DFT results

We ran r²SCAN+rVV10 on rhombohedral Sr3MnTe4 (strontium manganese telluride) (space group R-3m) and found that its computed least direct gap is 1.79 eV.
We ran r2SCAN meta-GGA on cubic K2TeCl6 (space group Fm-3m) and found that its density is 2.64 g/cm³, its energy above competing phases is 18 meV/atom and its cohesive energy is 2.75 eV/atom. Experimentally, K2TeCl6 (phase not stated) has a density of 2.68 g/cm³.
When triclinic Ag1 C3 K3 N3 (space group P-1) is calculated with DFT (PBEsol), the volume is 27 Å³ per atom.
We ran r2SCAN meta-GGA on rhombohedral Cd4MnS5 (cadmium manganese sulfide) (space group R3m) and found that its formation energy is -0.9 eV per atom.
We ran r2SCAN meta-GGA on orthorhombic As2 Lu4 Te3 (space group Immm) and found that its shear modulus is 40 GPa and its Young's modulus is 97 GPa.
We ran r2SCAN meta-GGA on V2Be3B (space group P63/mmc) and found that its lowest plasma frequency of any direction is 2.55 eV, its highest plasma frequency of any direction is 4.95 eV, its root-mean-square Fermi velocity is 3.04 10⁵ m/s, its resistivity times mean free path is 12.7 10⁻¹⁶ Ω m², its resistivity times mean free path, along the best axis is 6.9 10⁻¹⁶ Ω m² and its resistivity times mean free path, along the worst axis is 21.9 10⁻¹⁶ Ω m².
We ran r²SCAN+rVV10 on monoclinic Cl1 Fe1 H1 O1 (space group C2/m) and found that its formation energy is -1.2 eV per atom.
When tetragonal Hf2N (hafnium nitride) (space group P4_2/mnm) is calculated with r2SCAN meta-GGA, the volume is 15 Å³ per atom.
We ran r2SCAN meta-GGA on tetragonal LaRhN (lanthanum rhodium nitride) (space group P4_2/mmc) (element: H) and found that its mean binding energy of the H that fills it is 0.38 eV.
When RbLuHf2O6 (space group Pmc21) is calculated with r2SCAN meta-GGA, the volume is 13 Å³ per atom.
We ran HSE06 hybrid DFT on hexagonal Mg2 Se1 Te1 (space group P-6m2) and found that its computed least direct gap is 2.16 eV.
We ran G0W0@r²SCAN on trigonal F6 Li2 Si1 (space group P312) (start: r²SCAN) and found that its least direct gap by G0W0 from r2SCAN is 14.28 eV and its excess of the least direct gap over the band gap by G0W0 from r2SCAN is 0.12 eV.